Q: What does harmonic transition-state theory on r2SCAN+rVV10//rev-vdW-DF2 give for the dissociation of adsorbed HCl into adsorbed Cl and H on the Si-terminated (112) surface of tetragonal MoSi₂ at an initial oxygen coverage of 14.5 atoms/nm² (surface cell area 1.24 nm²) (remark: the same calculation in rev-vdW-DF2 missed its lab check on clean surfaces' barriers; the surface itself rearranges; the layer has a lower arrangement that the search missed; the layer rearranges into a higher form than its reference, and a lower one may exist; may include a further rebuilding of the surface)?
A: The log10 of the forward rate constant in s⁻¹ (200 °C) is 4.7, the log10 of the forward rate constant in s⁻¹ (300 °C) is 5.8 and the log10 of the forward rate constant in s⁻¹ (400 °C) is 6.6.

Q: What does harmonic transition-state theory on RPBE//rev-vdW-DF2 give for CHC_ad → C2_ad + H_ad on IrSi (011) (Si-terminated, axes b < a < c)?
A: The log10 of the forward rate constant in s⁻¹ (200 °C) is -5.2, the log10 of the forward rate constant in s⁻¹ (300 °C) is -1.9, the log10 of the forward rate constant in s⁻¹ (400 °C) is 0.4 and the log10 of the backward rate constant in s⁻¹ (300 °C, per site at unit coverages) is 3.8.

Task: estimate the harmonic transition-state theory on optB88-vdW//rev-vdW-DF2 result for the reaction SiH2Cl2* → SiHCl2* + H* on Si-terminated C54-TiSi2(111) precovered with 3.7 N(CH3)2 per nm² (1.36 nm² cell) (remark: the same calculation in rev-vdW-DF2 missed its lab check on clean surfaces' barriers; an adsorbed state may be short-lived; it may split as it lands; the layer rearranges into a higher form than its reference, and a lower one may exist).
Answer: log10 of the forward rate constant in s⁻¹ (200 °C) 7.1, log10 of the forward rate constant in s⁻¹ (300 °C) 7.9 and log10 of the forward rate constant in s⁻¹ (400 °C) 8.5

Task: estimate the harmonic transition-state theory on r2SCAN+rVV10//rev-vdW-DF2 result for the reaction NiO* → Ni* + O* on Ni(111) (remark: the same calculation in rev-vdW-DF2 missed its lab check on barriers; the saddle has no imaginary mode on a rigid slab).
Answer: log10 of the forward rate constant in s⁻¹ (200 °C) 11.1, log10 of the forward rate constant in s⁻¹ (300 °C) 11.3, log10 of the forward rate constant in s⁻¹ (400 °C) 11.5 and log10 of the backward rate constant in s⁻¹ (300 °C, per site at unit coverages) 11.3